Calculated properties

Q: What does rev-vdW-DF2//r²SCAN+rVV10 give for the etch step *RuO3 + *Cl → RuO3Cl(g) (the Ru is an adatom, and takes Cl from the terrace) on Cl-covered Ru(0001) (1.0 Cl atoms per nm² on the terrace) (1.01 nm² slab cell) (remark: not checked against measurements; the open-shell product is less sure)?
A: The energy of reaction with the products at infinite separation is 6.17 eV.

Q: What does optB88-vdW//r²SCAN+rVV10 give for the reaction GaCl3 → Ga* + Cl* + Cl* + Cl* (in which further bonds part too) on bare Mo(110) slab (in-plane cell area 1.12 nm²) (remark: not checked against measurements; other bonds change too)?
A: The adsorbed-product state energy with respect to the isolated reactants (with annealing of the surface) is -5.03 eV.